Computed values

At the r²SCAN level, scandium vanadate (C2/m, #12) shows a calculated density of 3.34 g/cm³, a decomposition energy (negative if stable) of 20 meV per atom and a cohesion energy of 6.46 eV/atom. In experiments on ScVO4 (I41/amd), the density is 3600 kg/m³. According to r²SCAN+rVV10, CsNa₂TlHfO₄ (Ima2, #46) has a calculated density of 5.90 g/cm³, a decomposition energy (negative if stable) of 195 meV per atom and a cohesion energy of 4.72 eV/atom.